crystal; space group; theory; result
YAuAl; Pnma; r2SCAN; ρλ product along the least favorable axis 28.2 ×10⁻¹⁶ Ω m²
BaSiF; R-3m; HSE06; calculated bandgap 0.39 eV
Ta3Zn; P4/mmm; r2SCAN; "CIELAB lightness L* 79; a* 2; b* coordinate in CIELAB colour space 4; C* 5"
La5Ir2Sb; I4/mcm; r2SCAN; mean atomic volume 29.1 Å3/atom
La2TaIr4Ge3; P-4m2; r2SCAN; "unscreened free-carrier plasma energy ħω_p 2.26 eV; smallest principal Drude plasma energy ħω_p 1.25 eV; ħω of the lowest plasmon 15.55 eV; fraction of incident sunlight absorbed by an opaque specimen 52 %; fraction of daylight transmitted by a 10-nm-thick film 30 %; bandwidth of hyperbolic dispersion 0.00 eV"
Na3Dy2SbTe6; C2/m; r2SCAN+rVV10; enthalpy of formation -1.22 eV/atom
Bi2GeO5; C2/c; r2SCAN; elastic stiffness C46 2.4 GPa
Cs3Ac3PuS8; R-3m; r2SCAN+rVV10; "shortest Pu–S bond length 2.73 Å; shortest Ac–S bond length 2.97 Å; shortest Cs–S bond length 3.53 Å"
Mg3Zr3N; Fd-3m; r2SCAN; "shear modulus μ 55.1 GPa; Young's modulus (Y) 139 GPa; Poisson coefficient 0.26; ρ_calc 4.58 g/cc; incompressibility K 96.3 GPa; universal anisotropy index A^U 0.08"
Ag6Zn6Bi; Immm; r2SCAN; "bandwidth of hyperbolic dispersion 0.00 eV; mean imaginary part of the interband dielectric function from 800 to 2500 nm 49"
SnTa3S6; P6_3/mcm; r2SCAN; "wavelength at the reflectance minimum 520 nm; reflectivity at the dip 32 %"
Ba2W2N5; C2/m; r2SCAN; "Pugh's ratio B/G 2.00; compressional wave velocity 4.71 km/s; vt 2.58 km/s; mean sound velocity vm 2.87 km/s; Debye temperature 334 K; minimum lattice thermal conductivity 0.83 W m⁻¹ K⁻¹"
PtIn3; Cmcm; r2SCAN; "Im ε_inter at ħω = 0.5 eV 61; Im ε_inter at ħω = 0.75 eV 53; Im ε_inter at ħω = 1 eV 52; Im ε_inter at ħω = 1.25 eV 45; Im ε_inter at ħω = 1.5 eV 47; Im ε_inter at ħω = 2 eV 28"
La6MgNi2; Immm; r2SCAN; ρλ product along the least favorable axis 35.5 ×10⁻¹⁶ Ω m²
USiAsO; Pmmn; r2SCAN; "U 6d orbital occupancy per atom 1.8; occupied U 6d band centre relative to EF -4.94 eV; U 5f orbital occupancy per atom 2.9; occupied U 5f band centre relative to EF -1.16 eV; Si 3p orbital occupancy per atom 2.3; occupied Si 3p band centre relative to EF -3.52 eV"
C18H16O2; P2_1/c; r2SCAN+rVV10; "conduction-band density-of-states effective mass 3.7 mₑ; effective density of states for electrons at room temperature 1.8e+20 cm⁻³; energy separation to the next conduction band 0.16 eV; valence-band hole effective mass 4.0 mₑ; density-of-states mass md* for holes 5.5 mₑ; effective density of states at the valence band edge at room temperature 3.3e+20 cm⁻³"
NH4RbSO4; Pnma; r2SCAN; enthalpy of formation -1.25 eV/atom
Th2B2C3; Pnnm; r2SCAN; bulk modulus K 165 GPa
CsK2OsBr8; P2/m; r2SCAN+rVV10; "electric field gradient (EFG) Vzz at cesium nuclei 4.50 ×10²¹ V/m²; asymmetry parameter of the electric field gradient at Cs 0.39; Cs quadrupolar coupling magnitude 0.373 MHz; highest NQR transition frequency for Cs 0.079 MHz; electric field gradient (EFG) Vzz at potassium nuclei -1.19 ×10²¹ V/m²; asymmetry parameter of the electric field gradient at K 0.31"
Ca2Ag3Al; P6_3/mmc; r2SCAN; "unscreened free-carrier plasma energy ħω_p 3.65 eV; smallest principal Drude plasma energy ħω_p 3.21 eV; ħω of the lowest plasmon 10.06 eV; plasmonic figure of merit −ε′/ε″ at 633 nm 0.84; fraction of incident sunlight absorbed by an opaque specimen 28 %; fraction of daylight transmitted by a 10-nm-thick film 35 %"
Bi3In4S10; P-1; r2SCAN; "shear modulus μ 23.4 GPa; Young's modulus (Y) 60.1 GPa; Poisson coefficient 0.29; ρ_calc 5.85 g/cc; incompressibility K 46.2 GPa; universal anisotropy index A^U 0.97"
Li2ZnCoF6; R3; r2SCAN+U; magnetic moment 0.30 μB per atom
BaSnP2; I-42d; r2SCAN+rVV10; "electric field gradient (EFG) Vzz at phosphorus nuclei 6.90 ×10²¹ V/m²; asymmetry parameter of the electric field gradient at P 0.86"
N2H4·H2O; P3_121; r2SCAN+rVV10; "mean Bader atomic volume of oxygen 19.0 Å³; mean Bader atomic volume of nitrogen 15.3 Å³; mean Bader atomic volume of hydrogen 2.9 Å³"